Computed values

Calculations on K3AuSn4 (space group Pmmn) (at 3 GPa) with GGA-PBEsol yield an average volume per atom of 31 Å^3/atom.